compound	space group	system	method	remark	result
a-InGaZnO$_4$ at a low density of 4.75 g/cm³	-	In atom (neighbours O at 2.07, 2.07, 2.10, 2.13 and 2.30 Å; nearest metal Zn at 2.82 Å; 2.6 Å from the defect) at an O vacancy holding one H (charge 0; as H on metal; the missing O was bonded to 2 In, 1 Ga and 1 Zn; nearest metals Zn at 2.0 Å, Ga at 2.2 Å, In at 2.6 Å, In at 2.9 Å and Ga at 3.2 Å)	HSE06 on r²SCAN geometries	not checked against measurements; a learned potential made the glass; this method's Ga and In couplings were 30 to 70% too small in two measured radicals; the isotropic part lacks core polarization; this form is never the stable one in HSE06	isotropic ¹¹⁵In hyperfine coupling 307 MHz; principal ¹¹⁵In hyperfine value (smallest in size) 300 MHz; principal ¹¹⁵In hyperfine value (middle in size) 301 MHz; principal ¹¹⁵In hyperfine value (largest in size) 320 MHz
*HCN → *CH + *N on Mo$_5$Si$_3$(110) (Si-terminated)	-	-	r²SCAN+rVV10//rev-vdW-DF2	not checked against measurements	reaction energy (each species adsorbed separately) -0.85 eV
V_Ge near the SiO$_2$/Si$_{0.75}$Ge$_{0.25}$(001) interface with Si$_{0.75}$Ge$_{0.25}$ coherently strained to Si	-	at a depth of 7.7 Å in the Si$_{0.75}$Ge$_{0.25}$ from interface 1, with 1 Ge + 3 Si as nearest neighbors	TASK	one site in one model; not converged with the cell's size; the same calculation in HSE06 missed its lab check	effective correlation energy U (charge 0) 0.39 eV; effective correlation energy U (charge -1) 0.30 eV
D022 Pd$_3$Nb	I4/mmm	-	RPBE	not checked against measurements	squared Drude plasma energy (along a) 21.8 eV²; squared Drude plasma energy (along c) 11.6 eV²
the gas-phase ion-pair formation e⁻ + GeF3 → GeF2⁺ + F⁻ + e⁻	-	-	CCSD(T)//ωB97X-D3(BJ)	not checked against measurements	thermochemical threshold energy at 0 K 11.11 eV
hydroxylated monoclinic HfO2(-111), with 2.3 terminal OH and 2.3 bridging OH per nm²	-	band of the O-H stretch of hydrogen-bonded OH bonded to two Hf (2 modes per cell) at the reacting site before the step O-H* + Hf(OMe)4 → O-Hf(OMe)3* + MeOH, 1.3 nm² cell	rev-vdW-DF2	-	mean length of the stretching bonds 1.012 Å
tetragonal perovskite TiPbO$_3$	-	Co$_{\mathrm{Pb}}$ center	DFT-HSE06	a further charge may be stable; this method missed its lab check	highest stable charge 1 e; lowest stable charge -1 e
the aqueous oxidation of the Ge-Si bond of Ge(OH)2F-SiH3 (a cluster model of SiGe) by H2O2	-	3 further explicit waters, etchant at 1 mol/L, multistep oxidation	B3LYP-D4/C-PCM	this method missed its lab check; ωB97M-V's barriers for Ge and SiGe are far above those from measured etch rates	Gibbs energy rise at 25 °C (between the two points that set ωB97M-V's barrier) 76.7 kJ/mol
reorganized amorphous Si$_3$N$_4$ network with fluorine and NH present	-	one impact of a neutral 25 eV Ar atom, incident along the normal, aimed at a point 0.1 Å from the middle of the widest gap between the top atoms, on a line that passes 0.24 Å from H 1.7 Å below the top and 0.37 Å from N 2.5 Å below the top, slab at 0 K	r²SCAN molecular dynamics	not checked against measurements; one trajectory, not a mean; a learned potential made the glass	number of the slab's bonds left broken 0.00
wurtzite AlN with a B cation site fraction of 8.33% and every dopant column along c fully occupied	-	unstrained Al$_{44}$B$_4$N$_{48}$ supercell	DFT (LDA)	the same calculation in r2SCAN+rVV10 missed its lab check	electromechanical coupling kt² 7.8 %
Cu (111), bare	-	trimethoxy(phenyl)silane adsorbed, 1.48 nm² supercell, gas pressure 10 Pa	transition-state theory on rev-vdW-DF2//r²SCAN+rVV10	this method missed its lab check on desorption	log10 of the equilibrium fractional coverage by the intact molecule, ignoring reactions (250 °C) -7.3
gaseous GeCl3(OCH2CF3)	-	name: trichloro(2,2,2-trifluoroethoxy)germane	binary-encounter-Bethe (BEB) theory on Hartree-Fock orbitals with an ωB97M-V threshold	not checked against measurements	total electron-impact ionization cross section at 12 eV 0.0480 Å²; total electron-impact ionization cross section at 15 eV 0.962 Å²; total electron-impact ionization cross section at 20 eV 4.19 Å²; total electron-impact ionization cross section at 30 eV 10.0 Å²; total electron-impact ionization cross section at 50 eV 15.8 Å²; total electron-impact ionization cross section at 70 eV 17.7 Å²
amorphous SiO$_2$ with 4.1×10¹⁴ OH/cm²	-	reaction O-H* + SiMe2(NMe2)2 → O-SiMe2(NMe2)* + HNMe2 (first ligand exchange), periodic surface cell, 1.45 nm²	ωB97M-V//r²SCAN+rVV10	not checked against measurements; one patch of a glass that a learned potential made	adsorption energy before reaction (negative if bound) -1.21 eV; reaction energy (from the separated reactants to the separated products, at the best site found) -1.41 eV
gaseous AsH2(iPr)	-	name: isopropylarsine	ωB97M-V//ωB97X-D3(BJ)	-	vertical ionization energy 9.21 eV; adiabatic ionization energy 8.64 eV
intermediate state in Ga-N bond cleavage by HCl(aq) in GaN modeled as the cluster Ga(OH)$_2$(H$_2$O)-NHGa(OH)$_2$(H$_2$O)	-	3 further explicit waters, etchant at 1 mol/L, its parts already together, a path on which the metal first binds the new group; at this point: with the bond whole and a new group other than water on the metal	B3LYP-D4/C-PCM	-	Ga-N distance (bond to the leaving group) 1.965 Å; Ga-Cl distance (new bond) 2.232 Å; angle between the new bond and the bond to the leaving group 107 degrees
the reaction MoI2* + H* → MoI* + HI* on Mo(111)	-	-	r²SCAN+rVV10//rev-vdW-DF2	the same calculation in rev-vdW-DF2 missed its lab check; a much lower path may exist; no saddle was found on the path	energy of the proposed path's top above the separately adsorbed reactants 3.06 eV
(111) TiSi$_2$ surface	Fddd	outer planes as cut: Ti/Ti/Si/Si at depths of 0.0/0.9/1.3/2.2 Å, axes: 4.8 × 8.3 × 8.5 Å	rev-vdW-DF2	not checked against measurements	surface energy (at mid-range chemical potentials) 3.50 J/m²; surface energy (Si-poor limit) 3.44 J/m²; surface energy (Si-rich limit) 3.56 J/m²
4H-SiC	P63mc	S on C's site next to Ti on Si's site, 4H polytype, charge 0, C3v symmetry	HSE06 at r²SCAN's lattice	-	mean distance from S to 3 Si neighbours (for the defect's S) 2.162 Å
clean (010)-oriented NiSi surface (Pnma convention, b shorter than a and c)	-	Si atom (bonded to 3 C and N) of intact adsorbed SiMe3(NMe2), at a coverage of 0.89/nm²	r²SCAN ΔSCF on r²SCAN+rVV10 geometries	its lab check passed, but had no case like this; the thin slab distorts; the surface is metastable, as it has a lower form	initial-state part of the Si 2p3/2 shift (relative to the substrate's own line) 0.44 eV
Na–Cl pair (neutral atoms, isolated)	-	lowest potential curve found, separated-atom asymptote set to zero	scalar-relativistic PBE0	not checked against measurements	interaction energy (0.125 Å apart) 9575.7 eV; interaction energy (0.15 Å apart) 7046.6 eV; interaction energy (0.2 Å apart) 4129.8 eV; interaction energy (0.25 Å apart) 2594.5 eV; interaction energy (0.3 Å apart) 1731.9 eV; interaction energy (0.35 Å apart) 1221.3 eV
C$_2$H$_6$ adsorbed on the Si/Ti-terminated Ti$_5$Si$_3$(0001) surface	-	-	detailed balance with unit sticking on r²SCAN+rVV10//rev-vdW-DF2	the same calculation in rev-vdW-DF2 missed its lab check on binding energies; run without spin, with rev-vdW-DF2's change with spin added; the program warned about an electronic state	log10 of the desorption rate constant in s⁻¹ (200 °C) 11.0; log10 of the desorption rate constant in s⁻¹ (300 °C) 11.6; log10 of the desorption rate constant in s⁻¹ (400 °C) 12.0
reaction Ru(EtCp)* + O* → Ru* + cyclo[C(CH2CH3)CHCH(O)CHCH]* on Ru(10-11)	-	-	r²SCAN+rVV10//rev-vdW-DF2	this method puts whole depositions too far uphill	reaction energy (each species adsorbed separately) 1.17 eV
Pd$_2$Si	P$\bar{6}$2m	F diffusing interstitially, along the slowest direction, in the (001) plane	r²SCAN + harmonic transition-state theory	not checked against measurements	log10 of the diffusivity in m²/s (100 °C) -34.4; log10 of the diffusivity in m²/s (400 °C) -22.1; log10 of the diffusivity in m²/s (800 °C) -16.4; activation energy of diffusion (Arrhenius slope at 400 °C) 2.04 eV; log10 of the diffusion prefactor D0 in m²/s (400 °C) -6.8
the reaction COOH* → CO2* + H* on Si-terminated IrSi(011) (axes b < a < c)	-	-	rev-vdW-DF2	-	O-H distance in the transition state (breaking bond) 1.32 Å; magnitude of the transition state's imaginary frequency (rigid slab) 1223 cm-1; net Bader charge on the adsorbate in the transition state -0.75 e; zero-point correction to the forward barrier -0.19 eV